At the DFT-r2SCAN level, the (010) face of NbTaSb2 (space group Imm2) (slab thickness = 7.5 Å) shows a work function Φ of 4.55 eV. According to r2SCAN+SOC, a two-dimensional crystal of SnNbS3Se (space group Cm) (layer count 1) has a work function Φ of 5.58 eV. At the DFT-PBEsol level, the (001) face of Al4MoTi (space group C2/m) (slab thickness = 18.1 Å) shows a work function Φ of 4.26 eV. According to DFT (LDA), the (100) face of Ni2LaGe2 (space group I4/mmm) (slab thickness = 4.2 Å) has a work function Φ of 4.17 eV. According to DFT (LDA), the (10-10) face of L11 CuNi (space group R-3m) (slab thickness = 5.0 Å) has a work function Φ of 5.08 eV. According to r2SCAN+SOC, the (110) face of BiTl (space group F-43m) (slab thickness = 14.5 Å) has a work function Φ of 4.04 eV. At the PBE+rVV10L level, a thin (0001)-oriented layer of metallic silver (approximately 14 Å thick, with In on the outermost Ag sites) shows a work function Φ of 3.85 eV. At the DFT-PBEsol level, a thin (010)-oriented layer of SrBa (thickness ≈ 13 Å, indexed as {110} in the underlying cubic cell) shows a work function Φ of 2.60 eV.